optB88-vdW//r2SCAN+rVV10 predicts that HfCl4 adsorbed on a full inhibitor layer of butylphosphonic acid (bound by BuPO3H2 + OH* → PC4H10O3* + H2O; 3.3 per nm²), less one molecule per cell, on a-HfO2 (6.7 OH/nm²) (1.19 nm² periodic slab model) (remark: not checked against measurements; includes a rearrangement of the surface; one patch of a glass that a learned potential made) has an adsorption energy of the intact molecule, negative when bound of -1.82 eV.